{"compound": "ordered Ba0.5Sr0.5O", "space_group": "R-3m", "system": "constrained to the BaHgO2 lattice", "method": "DFT-HSE06", "computed bandgap energy [eV]": 0.00}